Calculated properties

compound & space group & theory & result \\
\hline
Ni2AsSe2 & P63/mmc, hexagonal & r2SCAN+rVV10 & Ni-site Vzz 0.08 ×10²¹ V/m²; asymmetry parameter of the electric field gradient at Ni 0.00; magnitude of e²qQ/h at the Ni site 0.323 MHz; highest nuclear quadrupole resonance frequency of nickel 0.161 MHz; As-site Vzz 11.6 ×10²¹ V/m²; asymmetry parameter of the electric field gradient at As 0.00 \\
NaGdCu6O8 & Pm-3 & r2SCAN & n-type DOS effective mass 2.0 m_0; effective DOS Nc (T = 300 K) 6.9e+19 per cm³; energy of the next same-spin conduction band above the lowest conduction band 0.41 eV; effective hole mass 2.2 m_0; hole density-of-states effective mass 6.0 m_0; valence band effective density of states Nv at 300 K 3.7e+20 per cm³ \\